First-principles data

Ni$_{5}$Al$_{3}$ (No. 65) (r2SCAN-relaxed structure, c < a < b) was studied in DFT-r2SCAN, where its ⟨v$_{F}$⟩ equals 4.26 ×10⁵ m/s.
Ti$_{3}$Pd$_{5}$ (No. 123) (crystal structure from r2SCAN) was studied in DFT-HSE06 (remark: the lattice has imaginary phonons at 295 K in one or more functionals), where its ⟨v$_{F}$⟩ equals 5.15 ×10⁵ m/s.
Within DFT-r2SCAN, LaPdHg (No. 189) (crystal structure from r2SCAN) is found to have a ⟨v$_{F}$⟩ of 4.24 ×10⁵ m/s.
Within r²SCAN+SOC, Lu2Au (Pnma) (r2SCAN structure, axes b < a < c) is found to have a ⟨v$_{F}$⟩ of 3.22 ×10⁵ m/s.
Within LAK, LaAlSi$_{2}$ (No. 164) (crystal structure from r2SCAN) is found to have a ⟨v$_{F}$⟩ of 7.10 ×10⁵ m/s.
Within DFT-HSE06, Cr2B (I4/mcm) (r2SCAN structure) (remark: the lattice has imaginary phonons at 295 K in one or more functionals) is found to have a ⟨v$_{F}$⟩ of 4.64 ×10⁵ m/s.
Within DFT-PBEsol, C15 ScIr$_{2}$ (No. 227) (crystal structure from r2SCAN) (remark: the lattice has imaginary phonons at 295 K in one or more functionals) is found to have a ⟨v$_{F}$⟩ of 3.05 ×10⁵ m/s.
VCoB$_{3}$ (No. 63) (r2SCAN-relaxed structure, c < a < b) was studied in DFT-PBEsol, where its ⟨v$_{F}$⟩ equals 3.49 ×10⁵ m/s.
Within DFT-HSE06, Sr3Ag2 (R-3) (r2SCAN structure) is found to have a ⟨v$_{F}$⟩ of 4.59 ×10⁵ m/s.
Within DFT-PBEsol, CaRh2B2 (Fddd) (r2SCAN structure, axes a < b < c) is found to have a ⟨v$_{F}$⟩ of 4.54 ×10⁵ m/s.
YAu$_{2}$Si$_{2}$ (No. 139) (crystal structure from r2SCAN) was studied in DFT-HSE06, where its ⟨v$_{F}$⟩ equals 9.75 ×10⁵ m/s.
1T-TiSe2 (P-3m1) (r2SCAN structure) was studied in r²SCAN+SOC (remark: without dispersion, so weakly bound layers or chains may lie too far apart; it has a gap, or nearly one, in some functional, so may be no metal; the lattice has imaginary phonons at 295 K in one or more functionals), where its ⟨v$_{F}$⟩ equals 3.82 ×10⁵ m/s.
Within LAK, full-Heusler LiRhGa$_{2}$ (crystal structure from r2SCAN) is found to have a ⟨v$_{F}$⟩ of 9.76 ×10⁵ m/s.
Within DFT-HSE06, Hf5Pd9P7 (Amm2) (r2SCAN structure, axes a < c < b) is found to have a ⟨v$_{F}$⟩ of 3.11 ×10⁵ m/s.
Rh$_{2}$B (No. 62) (geometry optimized at the r²SCAN level, axis convention b < a < c) was studied in DFT-r2SCAN, where its ⟨v$_{F}$⟩ equals 2.75 ×10⁵ m/s.
Within DFT-r2SCAN, pyrite-type OsO$_{2}$ (crystal structure from r2SCAN) is found to have a ⟨v$_{F}$⟩ of 3.13 ×10⁵ m/s.
Within r²SCAN+SOC, La$_{2}$Ir$_{3}$Ge$_{5}$ (No. 72) (r2SCAN-relaxed structure, c < a < b) is found to have a ⟨v$_{F}$⟩ of 3.19 ×10⁵ m/s.
Sr$_{2}$Nb$_{5}$O$_{9}$ (No. 123) (crystal structure from r2SCAN) was studied in r²SCAN+SOC, where its ⟨v$_{F}$⟩ equals 5.79 ×10⁵ m/s.
Ta$_{3}$B$_{2}$ (No. 127) (crystal structure from r2SCAN) was studied in DFT-HSE06, where its ⟨v$_{F}$⟩ equals 7.90 ×10⁵ m/s.
Within DFT-r2SCAN, Pt$_{5}$Ga$_{3}$ (No. 65) (r2SCAN-relaxed structure, c < a < b) (remark: the lattice has imaginary phonons at 295 K in one or more functionals) is found to have a ⟨v$_{F}$⟩ of 7.08 ×10⁵ m/s.
Re$_{3}$N (No. 187) (crystal structure from r2SCAN) was studied in DFT-PBEsol, where its ⟨v$_{F}$⟩ equals 6.55 ×10⁵ m/s.
Within DFT-r2SCAN, La$_{4}$MgIr (No. 216) (crystal structure from r2SCAN) is found to have a ⟨v$_{F}$⟩ of 1.83 ×10⁵ m/s.
Within LAK, NbPdSi (No. 62) (geometry optimized at the r²SCAN level, axis convention b < a < c) is found to have a ⟨v$_{F}$⟩ of 3.07 ×10⁵ m/s.
Within DFT-r2SCAN, CaRh$_{2}$Si$_{2}$ (No. 139) (crystal structure from r2SCAN) is found to have a ⟨v$_{F}$⟩ of 7.13 ×10⁵ m/s.
Within DFT-PBEsol, Hg (Im-3m) (r2SCAN structure) (remark: the lattice has imaginary phonons at 295 K in one or more functionals) is found to have a ⟨v$_{F}$⟩ of 12.6 ×10⁵ m/s.
LuSn$_{2}$ (No. 63) (r2SCAN-relaxed structure, c < a < b) was studied in LAK, where its ⟨v$_{F}$⟩ equals 9.16 ×10⁵ m/s.
Au3Cd5 (I4/mcm) (r2SCAN structure) was studied in DFT-HSE06, where its ⟨v$_{F}$⟩ equals 14.3 ×10⁵ m/s.
Ni3Bi2Se2 (C2/m) (r2SCAN structure, axes c < b < a) was studied in DFT-PBEsol, where its ⟨v$_{F}$⟩ equals 5.48 ×10⁵ m/s.
Within DFT-r2SCAN, B33 HfPt (structure optimized with r2SCAN, axes chosen so that b > c > a) (remark: the lattice has imaginary phonons at 295 K in one or more functionals) is found to have a ⟨v$_{F}$⟩ of 5.79 ×10⁵ m/s.
Within r²SCAN+SOC, Pt$_{3}$In$_{7}$ (No. 229) (crystal structure from r2SCAN) is found to have a ⟨v$_{F}$⟩ of 8.63 ×10⁵ m/s.
Within DFT-PBEsol, Ba$_{3}$Ir$_{4}$Ge$_{16}$ (No. 139) (crystal structure from r2SCAN) is found to have a ⟨v$_{F}$⟩ of 3.75 ×10⁵ m/s.
Within DFT-PBEsol, La$_{5}$B$_{2}$N$_{6}$ (No. 12) (r²SCAN geometry, b < c < a setting) is found to have a ⟨v$_{F}$⟩ of 4.50 ×10⁵ m/s.